Y3Mg4 (I4/mmm, no. 139); r²SCAN; nearest neighbours (Mg–Mg): 3.11 Å; nearest neighbours (Y–Mg): 3.37 Å
Pd5GaAs (P4/mmm, no. 123); r²SCAN; interband ε2 (0.5 eV): 14; interband ε2 (0.75 eV): 30; interband ε2 (1 eV): 54; interband ε2 (1.25 eV): 60; interband ε2 (1.5 eV): 40; interband ε2 (2 eV): 32
Ba2Cu2Se2S (C2/m, no. 12); r2SCAN with spin–orbit coupling; valence split off energy: 0.13 eV; valence spin splitting: 0.00 meV; valence spin splitting coefficient α: 0.00 eV Å; conduction spin splitting: 0.00 meV; conduction spin splitting coefficient α: 0.00 eV Å
Tl2(HF2)2F (P-1, no. 2); r2SCAN shifted to the HSE06 gap; refractive index at 589 nm (at 38° from a): 1.65; refractive index at 589 nm (at 37° from c): 1.68; refractive index at 589 nm (at 53° from c): 1.96
Ce3N4 (R-3m, no. 166); r²SCAN; electron mass (in the ab plane): 17 m_e; electron mass (along c): 50 m_e
Na4CuAgAs2 (C2/m, no. 12); r²SCAN; bulk over shear modulus: 1.67; longitudinal sound speed: 3.89 km/s; transverse sound speed: 2.24 km/s; mean sound speed: 2.49 km/s; Debye temperature: 266 K; minimum lattice thermal conductivity: 0.60 W/(m K)
PaNpVO6 (P-31c); r2SCAN+U; magnetisation: 0.47 T
BaSr2Mn2Si4O14 (C2, no. 5); r2SCAN+U; mean field temperature: 119 K; Curie Weiss temperature: 119 K; magnon bandwidth: 32 meV
Zr2TiBi (P4/mmm, no. 123); r²SCAN; mean Bader basin volume (Zr): 20.6 Å³; mean Bader basin volume (Ti): 17.5 Å³; mean Bader basin volume (Bi): 30.4 Å³
Sc4MgRu3 (P4/mmm, no. 123); r²SCAN; interband ε2 (0.5 eV): 48; interband ε2 (0.75 eV): 34; interband ε2 (1 eV): 17; interband ε2 (1.25 eV): 11; interband ε2 (1.5 eV): 12; interband ε2 (2 eV): 16
Ca3Pt3Zn (Cmcm, no. 63); r²SCAN; nearest neighbours (Pt–Zn): 2.55 Å; nearest neighbours (Pt–Pt): 2.68 Å; nearest neighbours (Ca–Pt): 2.97 Å
Ba2ScTeO6 (Fm-3m, no. 225); r²SCAN; colour CIELAB (L*): 39; colour CIELAB (a*): -1; colour CIELAB (b*): -8; colour CIELAB (C*): 8
Mn3Pd6Zn (P-1, no. 2); r²SCAN; electrons per atom (filled shells, Mn 3d): 5.4; band centre from the Fermi level (filled shells, Mn 3d): -3.18 eV; electrons per atom (filled shells, Pd 4d): 9.4; band centre from the Fermi level (filled shells, Pd 4d): -2.88 eV; electrons per atom (filled shells, Zn 3d): 10; band centre from the Fermi level (filled shells, Zn 3d): -7.12 eV
La8RuRh2 (C2/m, no. 12); r²SCAN; field gradient Vzz (Ru): -5.95 ×10²¹ V/m²; field gradient's asymmetry (Ru): 0.59; quadrupole coupling size (Ru): 66.1 MHz; highest NQR line (Ru): 18.7 MHz; field gradient Vzz (Rh): -8.25 ×10²¹ V/m²; field gradient's asymmetry (Rh): 0.37
ZnSn2O5 (Cmcm, no. 63); r²SCAN; electron density of states mass: 0.25 m_e; effective density of conduction states at 300 K: 3.1e+18 per cm³; distance to the next conduction band: 2.24 eV; hole mass: 1.3 m_e; hole density of states mass: 5.6 m_e; effective density of valence states at 300 K: 3.3e+20 per cm³
Hf4CuGe (I422, no. 97); r²SCAN; energy of formation: -0.39 eV/atom
LaEuRu4Si4 (P4/mmm, no. 123); r²SCAN; colour CIELAB (L*): 74; colour CIELAB (a*): -3; colour CIELAB (b*): 8; colour CIELAB (C*): 8
Ce2PuBr8 (C2/m); HSE; calculated least direct gap: 0.24 eV
Ba5Nb3O3F20 (P63/m); r²SCAN; other spins edge below the valence band top: 0.00 eV; other spins edge above the conduction band bottom: 4.53 eV
C5H9ClN6O2 (P21, no. 4); r2SCAN+rVV10; distance to the next valence band: 0.00 eV
Na3MnSiO4(CO3) (P21/m); r2SCAN+U; field gradient Vzz (C): 2.95 ×10²¹ V/m²; field gradient's asymmetry (C): 0.24
LaAu4Ga3 (P4/mmm); r²SCAN; nearest neighbours (Ga–Ga): 2.50 Å; nearest neighbours (Au–Ga): 2.58 Å; nearest neighbours (La–Au): 3.38 Å
CaPb2Cl6 (P42/mnm, no. 136); r2SCAN shifted to the HSE06 gap with spin–orbit coupling; refractive index at long wavelengths: 1.92; electronic permittivity: 3.67; refractive index at 589 nm: 1.98; birefringence at long wavelengths: 0.049; birefringence at 589 nm: 0.049; Abbe number: 18
strontium sulfite (Pnma, no. 62); HSE; calculated band gap: 6.25 eV